At the r2SCAN level, MgNi2Sn in P6_3/mmc, no. 194 shows an average QTAIM charge of Mg of 1.58 e, an average QTAIM charge of Ni of -0.76 e and an average QTAIM charge of Sn of -0.06 e.

At the r2SCAN level, GdF3 in Pnma shows a n(Gd 5d) per atom summed over filled states of 0.9, an occupied Gd 5d band center relative to the valence band maximum of -2.42 eV, a n(Gd 4f) per atom summed over filled states of 7.0, an occupied Gd 4f band center relative to the valence band maximum of -0.73 eV, a n(F 2p) per atom summed over filled states of 5.5 and an occupied F 2p band center relative to the valence band maximum of -1.55 eV.

At the r2SCAN level, Hf3V8Mo in P3m1, no. 156 shows a 11 component of the elastic stiffness tensor in Voigt notation of 190 GPa, a 12 component of the elastic stiffness tensor in Voigt notation of 170 GPa, a 13 component of the elastic stiffness tensor in Voigt notation of 150 GPa, a 33 component of the elastic stiffness tensor in Voigt notation of 212 GPa, a 44 component of the elastic stiffness tensor in Voigt notation of 4.3 GPa and a 14 component of the elastic stiffness tensor in Voigt notation of -2.2 GPa.

According to r2SCAN, SrCa5Ag6 in P2/m has an unscreened Drude plasma energy of 5.64 eV, a minimum unscreened plasma energy over polarizations of 5.55 eV, a first (lowest) plasmon energy of 7.14 eV, a plasmonic FOM (−Re ε/Im ε) at 633 nm of 0.57, a percentage of solar radiation absorbed by an opaque slab of 31 % and a daylight transmission at 10 nm thickness of 47 %.

At the r2SCAN level, Ce2PuN2Se2 in C2/m shows a mean atomic volume of 21.7 A^3/atom.

According to r2SCAN, YAl in Cmcm has a n(Y 4d) per atom summed over filled states of 2.1, an occupied Y 4d band centre relative to E_F of -1.59 eV, a n(Al 3p) per atom summed over filled states of 2.4 and an occupied Al 3p band centre relative to E_F of -2.32 eV.

At the r2SCAN level, SrAg3F6 in Cmmm, no. 65 shows an average QTAIM charge of Ag of 0.92 e, an average QTAIM charge of Sr of 1.73 e and an average QTAIM charge of F of -0.75 e.

At the r2SCAN level, NiZr2N2 in I4/mmm shows an average QTAIM charge of Ni of -0.41 e, an average QTAIM charge of Zr of 1.98 e and an average QTAIM charge of N of -1.78 e.

According to r2SCAN+U shifted to the HSE06 gap, MnTaWO6 in P4_2nm, no. 102 has a calculated optical absorption onset relative to E_g of 0.06 eV, a direct absorption onset at α = 10 μm⁻¹ of 2.23 eV, a direct optical absorption coefficient α at λ = 589 nm of 4.2 per μm and an ideal solar cell efficiency η (thickness L = 0.5 μm, direct absorption) of 25.7 %.

According to r2SCAN, CeNiP in P6_3/mmc, no. 194 has an absorptive part ε_2 of the interband dielectric function averaged from 800 to 2500 nm of 22.

According to r2SCAN, LaSc2Ag in P4/mmm, no. 123 has a bulk modulus K of 50 GPa.

According to r2SCAN, MnRh2Al8 in Immm, no. 71 has a magnetization M of 0.00 μB/atom.